DFT results

Within PBEsol on HSE06 geometries, Nb on Zr's site next to a vacancy of O in monoclinic ZrO2 (P21/c) (charge -1, spin 1, on the O site with 4 Zr at a mean 2.21 Å, about C1 symmetry, nucleus: Nb with 6 O at 2.12 to 2.27 Å, part of the defect and with the most spin) (remark: transition-metal guests' couplings missed their lab check; the orbital term is left out, and may be large) is found to have an axial ⁹³Nb hyperfine coupling b (A∥ = a + 2b) of 21.0 MHz.

Within r2SCAN on HSE06 geometries, substitutional In on the Hf site paired with substitutional Nb on the Hf site in monoclinic HfO2 (charge -1, spin 1/2, about C1 symmetry, nucleus: Nb with 7 O at 1.94 to 2.27 Å, part of the defect and with the most spin) (remark: transition-metal guests' couplings missed their lab check; the orbital term is left out, and may be large; in a test radical the isotropic part was over 25% off the all-electron value) is found to have an axial ⁹³Nb hyperfine coupling b (A∥ = a + 2b) of 102 MHz.